DFT results

| Formula | System | Theory | Remark | E − 0.875 E(perovskite BaTiO3) − 0.125 E(perovskite BaZrO3) [meV per formula unit] |
|---|---|---|---|---|
| perovskite BaTiO3 with 1 Zr for Ti in 8 formula units | stress-free | LDA | not checked against measurements | 12.9 |